Simulation summary

1. breaking of the germanium-germanium bond in Ge(OH)3-GeH3 (a molecular model of germanium) by the HF2⁻ ion in water, 3 additional explicit water molecules, 1 M etchant, associative mechanism: ωB97M-V/SMD//B3LYP-D4 (remark: this method missed its lab check) Gibbs energy of the product complex relative to the separated reactants (25 °C) -13.7 kJ/mol